Within LAK, cubic HfAuAl [F-43m, #216] is found to have a direction-averaged hole mass m_h (harmonic mean) of 0.836 m0.